Computed values

We ran r2SCAN + spin-orbit coupling on BiAuSe2 (R-3m) and found that its spin-splitting energy ΔE (VB) is 0.00 meV, its valence-band linear Rashba/Dresselhaus spin-splitting coefficient is 0.00 eV Å, its conduction band spin-splitting energy is 0.00 meV and its SOC-induced spin-splitting parameter α (conduction band) is 0.00 eV Å.
We ran r2SCAN + spin-orbit coupling on Sr₄PSe₂Cl (I4/mmm) and found that its spin-splitting energy ΔE (VB) is 0.00 meV, its valence-band linear Rashba/Dresselhaus spin-splitting coefficient is 0.00 eV Å, its conduction band spin-splitting energy is 0.00 meV and its SOC-induced spin-splitting parameter α (conduction band) is 0.00 eV Å.
When PdTiSe₂ (palladium titanium selenide) (C2/m) is calculated with r2SCAN + spin-orbit coupling, the spin-splitting energy ΔE (VB) is 0.00 meV, the valence-band linear Rashba/Dresselhaus spin-splitting coefficient is 0.00 eV Å, the conduction band spin-splitting energy is 0.00 meV and the SOC-induced spin-splitting parameter α (conduction band) is 0.00 eV Å.
When Zn₃K₂SiAs₄ (C222) is calculated with r2SCAN + spin-orbit coupling, the spin-splitting energy ΔE (VB) is 23 meV, the conduction band spin-splitting energy is 0.00 meV and the SOC-induced spin-splitting parameter α (conduction band) is 0.07 eV Å.
When CdC₄N₂H₄Cl₂ (C2/m) is calculated with r2SCAN + spin-orbit coupling, the spin-splitting energy ΔE (VB) is 0.00 meV, the valence-band linear Rashba/Dresselhaus spin-splitting coefficient is 0.00 eV Å, the conduction band spin-splitting energy is 0.00 meV and the SOC-induced spin-splitting parameter α (conduction band) is 0.00 eV Å.
When Ba₂BiTaS₆ (barium bismuth tantalum sulfide) (C2/m) is calculated with r2SCAN + spin-orbit coupling, the spin-splitting energy ΔE (VB) is 0.00 meV, the valence-band linear Rashba/Dresselhaus spin-splitting coefficient is 0.00 eV Å, the conduction band spin-splitting energy is 0.00 meV and the SOC-induced spin-splitting parameter α (conduction band) is 0.00 eV Å.
We ran r2SCAN + spin-orbit coupling on LiTiNiAl (F-43m) and found that its spin-splitting energy ΔE (VB) is 13 meV and its conduction band spin-splitting energy is 0.00 meV.
We ran r2SCAN + spin-orbit coupling on BiInAl2Se6 (C2/c) and found that its spin-splitting energy ΔE (VB) is 0.00 meV, its valence-band linear Rashba/Dresselhaus spin-splitting coefficient is 0.00 eV Å, its conduction band spin-splitting energy is 0.00 meV and its SOC-induced spin-splitting parameter α (conduction band) is 0.00 eV Å.
When Rb4CaCd3F12 (Im-3m) is calculated with r2SCAN + spin-orbit coupling, the spin-splitting energy ΔE (VB) is 0.00 meV, the valence-band linear Rashba/Dresselhaus spin-splitting coefficient is 0.00 eV Å, the conduction band spin-splitting energy is 0.00 meV and the SOC-induced spin-splitting parameter α (conduction band) is 0.00 eV Å.
When Na₂Ti₃O₇ (sodium titanium oxide) (P2₁/m) is calculated with r2SCAN + spin-orbit coupling, the spin-splitting energy ΔE (VB) is 0.00 meV, the valence-band linear Rashba/Dresselhaus spin-splitting coefficient is 0.00 eV Å, the conduction band spin-splitting energy is 0.00 meV and the SOC-induced spin-splitting parameter α (conduction band) is 0.00 eV Å.
When Na₄ZnP₆O₁₈·6H₂O (P1̄) is calculated with r2SCAN + spin-orbit coupling, the spin-splitting energy ΔE (VB) is 0.00 meV, the valence-band linear Rashba/Dresselhaus spin-splitting coefficient is 0.00 eV Å, the conduction band spin-splitting energy is 0.00 meV and the SOC-induced spin-splitting parameter α (conduction band) is 0.00 eV Å.
When MgNa₂GeS₄ (I4̄) is calculated with r2SCAN + spin-orbit coupling, the spin-splitting energy ΔE (VB) is 0.00 meV and the conduction band spin-splitting energy is 0.00 meV.
When KZn(HSO₄)(SO₄)·2H₂O (P1) is calculated with r2SCAN + spin-orbit coupling, the spin-splitting energy ΔE (VB) is 0.00 meV and the conduction band spin-splitting energy is 0.00 meV.
When TaPCl₁₀ (P1̄) is calculated with r2SCAN + spin-orbit coupling, the spin-splitting energy ΔE (VB) is 0.00 meV, the valence-band linear Rashba/Dresselhaus spin-splitting coefficient is 0.00 eV Å, the conduction band spin-splitting energy is 0.00 meV and the SOC-induced spin-splitting parameter α (conduction band) is 0.00 eV Å.
We ran r2SCAN + spin-orbit coupling on C₁₀H₁₈CaCl₂N₂O₄ (P2₁/c) and found that its spin-splitting energy ΔE (VB) is 0.00 meV, its valence-band linear Rashba/Dresselhaus spin-splitting coefficient is 0.00 eV Å, its conduction band spin-splitting energy is 0.00 meV and its SOC-induced spin-splitting parameter α (conduction band) is 0.00 eV Å.
We ran r2SCAN + spin-orbit coupling on Bi₄Si₃O₁₂ (I4̄3d) and found that its spin-splitting energy ΔE (VB) is 0.00 meV and its conduction band spin-splitting energy is 39 meV.
When SrTa₂V₂O₁₁ (strontium tantalum vanadium oxide) (Cm) is calculated with r2SCAN + spin-orbit coupling, the spin-splitting energy ΔE (VB) is 0.00 meV, the conduction band spin-splitting energy is 3 meV and the SOC-induced spin-splitting parameter α (conduction band) is 0.11 eV Å.
When CdC2O2N2H6I2 (P-1) is calculated with r2SCAN + spin-orbit coupling, the spin-splitting energy ΔE (VB) is 0.00 meV, the valence-band linear Rashba/Dresselhaus spin-splitting coefficient is 0.00 eV Å, the conduction band spin-splitting energy is 0.00 meV and the SOC-induced spin-splitting parameter α (conduction band) is 0.00 eV Å.
We ran r2SCAN + spin-orbit coupling on Cs₂MgF₄ (cesium magnesium fluoride) (I4/mmm) and found that its spin-splitting energy ΔE (VB) is 0.00 meV, its valence-band linear Rashba/Dresselhaus spin-splitting coefficient is 0.00 eV Å, its conduction band spin-splitting energy is 0.00 meV and its SOC-induced spin-splitting parameter α (conduction band) is 0.00 eV Å.
We ran r2SCAN + spin-orbit coupling on C₁₀H₄N₂S₆ (P1̄) and found that its spin-splitting energy ΔE (VB) is 0.00 meV, its valence-band linear Rashba/Dresselhaus spin-splitting coefficient is 0.00 eV Å, its conduction band spin-splitting energy is 0.00 meV and its SOC-induced spin-splitting parameter α (conduction band) is 0.00 eV Å.
When Cd₂ZnTe₃ (cadmium zinc telluride) (Cc) is calculated with r2SCAN + spin-orbit coupling, the spin-splitting energy ΔE (VB) is 0.00 meV and the conduction band spin-splitting energy is 0.00 meV.
We ran r2SCAN + spin-orbit coupling on C2H5Cl3O (Pca21) and found that its spin-splitting energy ΔE (VB) is 4 meV and its conduction band spin-splitting energy is 0.00 meV.
We ran r2SCAN + spin-orbit coupling on Ba7Br2Cl12 (P-6) and found that its spin-splitting energy ΔE (VB) is 0.00 meV and its conduction band spin-splitting energy is 0.00 meV.
We ran r2SCAN + spin-orbit coupling on C₇H₅Br₂NO₂ (P1̄) and found that its spin-splitting energy ΔE (VB) is 0.00 meV, its valence-band linear Rashba/Dresselhaus spin-splitting coefficient is 0.00 eV Å, its conduction band spin-splitting energy is 0.00 meV and its SOC-induced spin-splitting parameter α (conduction band) is 0.00 eV Å.
When artroeite (PbAlO₂H₂F₃) is calculated with r2SCAN + spin-orbit coupling, the spin-splitting energy ΔE (VB) is 0.00 meV, the valence-band linear Rashba/Dresselhaus spin-splitting coefficient is 0.00 eV Å, the conduction band spin-splitting energy is 0.00 meV and the SOC-induced spin-splitting parameter α (conduction band) is 0.00 eV Å.
When α-Hg₃S₂Cl₂ is calculated with r2SCAN + spin-orbit coupling, the spin-splitting energy ΔE (VB) is 40 meV and the conduction band spin-splitting energy is 0.00 meV.
When KNaPtP₂ (potassium sodium platinum phosphide) (Cmcm) is calculated with r2SCAN + spin-orbit coupling, the spin-splitting energy ΔE (VB) is 0.00 meV, the valence-band linear Rashba/Dresselhaus spin-splitting coefficient is 0.00 eV Å, the conduction band spin-splitting energy is 0.00 meV and the SOC-induced spin-splitting parameter α (conduction band) is 0.00 eV Å.
When ZnBeS2 (Cm) is calculated with r2SCAN + spin-orbit coupling, the spin-splitting energy ΔE (VB) is 0.00 meV and the conduction band spin-splitting energy is 2 meV.
When Au2GeS3 (Cmc21) is calculated with r2SCAN + spin-orbit coupling, the spin-splitting energy ΔE (VB) is 0.00 meV and the conduction band spin-splitting energy is 6 meV.
We ran r2SCAN + spin-orbit coupling on Cs4Ac3BiS8 (R-3m) and found that its spin-splitting energy ΔE (VB) is 0.00 meV, its valence-band linear Rashba/Dresselhaus spin-splitting coefficient is 0.00 eV Å, its conduction band spin-splitting energy is 0.00 meV and its SOC-induced spin-splitting parameter α (conduction band) is 0.00 eV Å.
When CuCd₂GaS₄ (copper cadmium gallium sulfide) (Cm) is calculated with r2SCAN + spin-orbit coupling, the spin-splitting energy ΔE (VB) is 0.00 meV, the valence-band linear Rashba/Dresselhaus spin-splitting coefficient is 0.09 eV Å, the conduction band spin-splitting energy is 0.00 meV and the SOC-induced spin-splitting parameter α (conduction band) is 0.18 eV Å.
We ran r2SCAN + spin-orbit coupling on Sr₆S₅ (strontium sulfide) (C2/m) and found that its spin-splitting energy ΔE (VB) is 0.00 meV, its valence-band linear Rashba/Dresselhaus spin-splitting coefficient is 0.00 eV Å, its conduction band spin-splitting energy is 0.00 meV and its SOC-induced spin-splitting parameter α (conduction band) is 0.00 eV Å.